First-principles data

bilayer CdBr2 stacked AbC AcB with one layer rotated in plane by 180°, sites lettered from the bottom, anions in capitals by r2SCAN+rVV10 => distance from the top atomic plane of the lower layer to the bottom atomic plane of the upper layer 3.181 angstrom, interlayer shear mode frequency in the rigid-layer approximation 13.3 cm⁻¹, rigid-layer breathing mode frequency 26.3 cm⁻¹
bilayer of WSiGeN4 (N-Si-N-W-N-Ge-N from the bottom) in AbBcBbA CaAbAaC stacking, sites lettered from the bottom, anions in capitals by r2SCAN+rVV10 => distance from the top atomic plane of the lower layer to the bottom atomic plane of the upper layer 2.909 angstrom, interlayer shear mode frequency in the rigid-layer approximation 16.2 cm⁻¹, rigid-layer breathing mode frequency 26.8 cm⁻¹